Calculated properties

crystal, space group, theory, result
orthorhombic CdMn3Se4, "Pmma, #51", HSE06, calculated least direct gap 2.32 eV
triclinic CrN5P2, "P-1, #2", r2SCAN+rVV10, calculated least direct gap 1.02 eV
triclinic AgF8Mn3, "P-1, #2", r2SCAN+U, calculated least direct gap 0.73 eV
trigonal Mn ferrite (MnFe2O4), "P-3m1, #164", r2SCAN+U+rVV10, calculated least direct gap 1.20 eV
monoclinic trivanadium heptaoxide (V3O7), "C2/c, #15", r2SCAN+U, calculated least direct gap 0.86 eV
orthorhombic Br2MoN, "Ama2, #40", r2SCAN+U+rVV10, calculated least direct gap 1.97 eV
monoclinic BiNa11O16Sn4, "P2, #3", HSE06, calculated least direct gap 2.13 eV; calculated band gap with spin-orbit coupling 2.04 eV
HgCdSe2, I-42d, HSE06+D3, calculated least direct gap 0.72 eV; calculated band gap with spin-orbit coupling 0.59 eV; density 7.00 g/cm³; energy above competing phases 4 meV/atom